Calculated properties

compound	symmetry	method	remark	excess enthalpy over a mechanical mixture of P-6m2 ZrRhGa and P-6m2 ZrRhIn [meV atom⁻¹]
Zr4Rh4InGa3	Imm2	LDA	doubtful: it includes the strain energy of another functional's geometry	8.220